Calculated properties

* reaction cod* → cyclo[CCH2CH2CHCHCH2CH2CH]* + H* on Rh(211), cod: 1,5-cyclooctadiene: rev-vdW-DF2 (remark: not checked against measurements) surface reaction energy ΔE, each adsorbate in its own cell -0.22 eV
* bare (110) face of NiAl, surface Al atom (bonded to 6 Ni and 4 Al, and to O of the adsorbate; level with the adsorbate-free surface's top heavy atom; one of 2 alike) beside intact adsorbed OH, surface concentration Γ = 1.08 nm⁻²: r²SCAN ΔSCF on r²SCAN+rVV10 geometries (remark: its lab check passed, but had no case like this) E_B(Al 2p3/2) − E_B(substrate Al 2p3/2) 0.49 eV, initial-state contribution to the Al 2p3/2 core-level shift relative to the substrate peak 0.62 eV, Al 2p3/2 XPS shift due to final-state effects, measured from the substrate's own peak -0.13 eV
* Si3Ge (P-4m2) with N on 4.17% of the Si sites (1.5×10²¹ cm⁻³), ordered alloy, periodic array of neutral dopants, site beside 4 Si, at the undoped r2SCAN lattice, site symmetry m, no spin-orbit coupling: r2SCAN meta-GGA (remark: not checked against measurements; another form is close in energy, and other methods may prefer it) energy of the conduction valley at 0.33 of the way from Γ to Z relative to the band edge (undoped host) 0.189 eV, change on doping in the energy of the conduction valley at 0.33 of the way from Γ to Z relative to the band edge -0.018 eV
* clean silicon (100) surface with p(2×2) ordering of buckled dimers, reaction SiH3Me → SiH2Me* + H* (SiH3Me = methylsilane), 1.18 nm² surface unit cell, gas-phase pressure of 10 Pa: transition-state theory on optB88-vdW//r²SCAN+rVV10 (remark: r2SCAN+rVV10 missed its lab check on sticking probabilities; a lower path may exist) Arrhenius activation energy referenced to the adsorbed state at 250 °C 0.39 eV, log10 of the forward rate constant from the adsorbed state (s⁻¹) at 250 °C 8.5, base-10 logarithm of the reverse rate coefficient in s⁻¹ at 250 °C -6.5, log10 of the reaction probability at 250 °C -2.1
* non-crystalline Al2O3 with 7.2 surface OH groups per square nanometer, B2H6 adsorbed, 1.11 nm² supercell: transition-state theory on rev-vdW-DF2//r²SCAN+rVV10 (remark: not checked against measurements; includes a surface proton's move; one patch of a glass that a learned potential made; the slab has a lower form) Arrhenius activation energy E_a,des for desorption of the intact molecule, T = 250 °C 0.33 eV, log10 of the first-order rate constant for molecular desorption in s⁻¹ at 150 °C 11.2, log10 of the first-order rate constant for molecular desorption in s⁻¹ at 250 °C 11.9, log10 of the first-order rate constant for molecular desorption in s⁻¹ at 350 °C 12.4, log10 of the first-order rate constant for molecular desorption in s⁻¹ at 450 °C 12.8
* Al(CH3)I adsorbate on the Al/Sc-terminated Al3Sc(111) facet: rev-vdW-DF2 (remark: this method missed its lab check) formation energy referenced to solid Al and gas-phase CH4, HI and H2 -1.74 eV
* bare Mo(110) surface, reaction MoCl5 → MoCl4* + Cl* at a full inhibitor layer of acetone (bound by acetone → C3H5O* + ½ H2; 4.6 per nm²), less one molecule per cell,, 1.54 nm² surface unit cell, gas-phase pressure of 10 Pa: transition-state theory on rev-vdW-DF2//r²SCAN+rVV10 (remark: not checked against measurements; from a constrained structure, not a true saddle; other bonds change too; the inhibitors move aside, over an unknown barrier; the product can fall back, so it assumes a further step that takes 1 s; with estimated vibrations) log10 of the net rate per site in s⁻¹ at 250 °C, ignoring competing reactions -5.1, log10 of the net rate per site in s⁻¹ at 400 °C, ignoring competing reactions -4.0, log10 of the net rate per site in s⁻¹ at 550 °C, ignoring competing reactions -3.2
* short-circuited TiN(111)/Al0.67Sc0.33N(0001)/TiN(111) capacitor with a wurtzite film and N-terminated electrodes, ferroelectric: 8 cation layers, single domain, ordering: zigzag minority-cation chains, electrodes: rock-salt TiN strained to the ferroelectric, interfaces: abrupt: PBEsol on r²SCAN+rVV10 geometries (remark: not checked against measurements; the electrode is strained by up to 5.6%) out-of-plane electric field in the film (negative when opposite to the polarization) 0.1 MV/cm
* monoclinic HfO2 in P21/c, interstitial F, net spin 2 μB at charge +1 and 1 μB at charge 0, in a metastable form at charge 0: DD-r²SCAN (remark: the same atoms are lower as another defect; such values missed their lab check) vertical emission energy for radiative electron capture at charge state +1 3.86 eV
* MgO (rock salt), epitaxial (111) film, +1% in-plane biaxial strain, R-3m symmetry: DFT (PBEsol) (remark: not checked against measurements) elastic strain energy relative to the stress-free state 4.5 meV per formula unit, average in-plane stress (tensile positive) 3.8 GPa
* wurtzite-structure AlN with 8.33% of its cation sites occupied by Sc, (0001) film, biaxial strain ε = +1%, one quasi-random cation arrangement in an Al44Sc4N48 cell: DFT (PBEsol) (remark: not checked against measurements) √(C_33^D/ρ) 9.91 km/s
* amorphous In-Ga-O with In:Ga = 3:1, Ga atom (bonded to 6 O; to 5 O without the defect; 2.63 Å from the defect) at interstitial H (charge -1; as a hydroxyl; nearest metals In at 2.6 Å, Ga at 2.6 Å, In at 2.8 Å, In at 2.8 Å and In at 3.1 Å): HSE06 on r²SCAN geometries (remark: such values missed their lab check; a learned potential made the glass; it may ionize in a larger cell; metals trap two of the electrons, and in HSE06 such forms are almost never as stable as charge +1; includes a lasting rearrangement of the glass) ⁷¹Ga quadrupolar coupling constant C_Q 13.1 MHz
* CoCp2 adsorbed on bare α-quartz SiO2(0001), closed by siloxane bridges, coverage 0.70 per nm², intact: HSE06-D3//r²SCAN+rVV10 (remark: not checked against measurements) electronic adsorption energy ΔE_ads, exothermic negative -0.53 eV
* Pd_5 cluster on the clean Ta-terminated θ-TaN(0001) surface, non-reacted adsorption configuration: DFT (PBEsol) (remark: the same calculation in r2SCAN+rVV10 missed its lab check; a larger cell may hold a lower, longer shape) energy of the heaped or upright form less the flat-lying form 2.45 eV
* polar orthorhombic (Pca21) Hf0.5Zr0.5O2 with Mg on 3.12% of the cation sites and compensating vacancies on 1.56% of the O sites, (001) film, biaxial strain ε = +1%, one quasi-random cation arrangement in a Zr16Hf15MgO63 cell: r²SCAN+rVV10 unit-cell volume per cation site 33.97 Å^3, mean polar displacement of the anions from their fluorite sites 0.263 Å, in-plane film stress, averaged over the two in-plane directions (tensile > 0) 4.3 GPa
* amorphous In-Zn-O with In:Zn = 1:2, O atom (bonded to 2 In and 2 Zn; 3.21 Å from the defect) (the higher in coupling of 2 such) at an O vacancy holding one H (charge -1; as H on metal; the missing O was bonded to 4 In; nearest metals In at 1.9 Å, In at 2.2 Å, In at 2.3 Å, In at 2.7 Å and Zn at 2.9 Å): HSE06 on r²SCAN geometries (remark: such values missed their lab check; a learned potential made the glass; it may ionize in a larger cell; metals trap two of the electrons, and in HSE06 such forms are almost never as stable as charge +1) ¹⁷O NMR quadrupolar coupling parameter C_Q 3.42 MHz